r²SCAN predicts that the CuPt₁₄Ge(1̄22) surface (space group P1̄, No. 2) has a surface formation energy of 1.6 J/m2.
r²SCAN gives the AlTa₃C(010) surface (space group Cmcm, No. 63) a surface formation energy of 2.6 J/m2.
r²SCAN gives the (02-21) surface of Na7Bi2Nb5O21 (space group R3) a surface formation energy of 1.1 J/m2.
r²SCAN predicts that the AuPdMo₄N₂(0001) surface (space group P3̄m1, No. 164) has a surface formation energy of 1.1 J/m2.
r²SCAN gives the (0001) surface of Ag3Al2C (space group P63/mmc) a surface formation energy of 0.8 J/m2.
r2SCAN+rVV10 predicts that the N₃SO₂F(201̄) surface (space group Cc, No. 9) (remark: may be polar) has a surface formation energy of 0.3 J/m2.
r2SCAN+rVV10 predicts that the Sb₁₈IF₅₃(100) surface (space group P1, No. 1) has a surface formation energy of 0.3 J/m2.
r²SCAN gives the Fe₄ZrHfSi₂(110) surface (space group P4/mmm, No. 123) (NSP calculation) (remark: may be polar) a surface formation energy of 2.8 J/m2.